Calculations on a-Al0.82Zr0.18O0.914N0.45 with r2SCAN (remark: a learned potential made the glass) yield a static dielectric constant of 12.3. Calculations on a-(Ga2O3)0.653(GeO2)0.347 with r2SCAN (remark: a learned potential made the glass) yield a static dielectric constant of 11.1. With r2SCAN, we obtain for a-Ge19Sb7Se13S61 (remark: a learned potential made the glass) a static dielectric constant of 7.67. With r2SCAN, we obtain for amorphous La57Hf35Al8 oxide (remark: a learned potential made the glass) a static dielectric constant of 22.4. With r2SCAN, we obtain for a-(La2O3)0.679(Al2O3)0.107(SiO2)0.214 (remark: a learned potential made the glass) a static dielectric constant of 21.0. Calculations on a-Al-Sr-O-N (cation ratio Al:Sr = 54:46, N/(N+O) = 0.21) with r2SCAN (remark: a learned potential made the glass) yield a static dielectric constant of 11.5. Calculations on amorphous Sn76Ge24 oxide with r2SCAN (remark: a learned potential made the glass) yield a static dielectric constant of 12.9. With r2SCAN, we obtain for a-Ge10As22Sb10Te58 (remark: a learned potential made the glass) a static dielectric constant of 27.5. Calculations on amorphous La64Al24Hf6Zr6 oxynitride with 22% N with r2SCAN (remark: a learned potential made the glass) yield a static dielectric constant of 25.7. Calculations on a-La0.62Si0.38O0.742N0.632 with r2SCAN (remark: a learned potential made the glass) yield a static dielectric constant of 22.7. Calculations on amorphous Zn75W14In11 oxide with r2SCAN (remark: a learned potential made the glass) yield a static dielectric constant of 14.3. With r2SCAN, we obtain for a-(HfO2)0.863(Al2O3)0.053(ZrO2)0.084 (remark: a learned potential made the glass) a static dielectric constant of 19.8.